First-principles data

| formula | system | theory | remark | E_EA from the bulk CB edge on the high-vacuum-level side of the film [eV] | electron affinity from the bulk CBM at the surface with the lower vacuum level [eV] |
|---|---|---|---|---|---|
| a free-standing (112) film of 7 cation layers cut from tetragonal (P42/nmc) Hf0.5Zr0.5O2 | indexed on a 3.6 × 3.6 × 5.2 Å cell, Hf and Zr in alternate planes, bare | HSE06 on r2SCAN+rVV10 geometries | not checked against measurements; it may have no barrier to the lower form; only metastable; the k-mesh can miss a band edge | 2.00 | 1.86 |